Computed values

| Formula | Case | Method | Remark | Quadrupole coupling C_Q of ¹⁷O [MHz] | Field-gradient asymmetry η |
|---|---|---|---|---|---|
| amorphous InGaZnO₄ with a low mass density of 5.53 g cm⁻³ | O atom (bonded to 1 In, 1 Ga and 1 Zn at 1.81 to 2.16 Å), defect-free quenched configuration #1 | r²SCAN | such values missed their lab check; a learned potential made the glass; the sign means little, as η is near 1 | -3.41 | 0.94 |